DFT results

crystal, space group, method, r²SCAN adsorption energy of H [eV], r²SCAN adsorption energy of S [eV], E_ads(H) − E_ads(S) (r2SCAN) [eV]
Ni6AlSi (112) surface, P4/mmm, r2SCAN, -0.96, -2.10, 1.14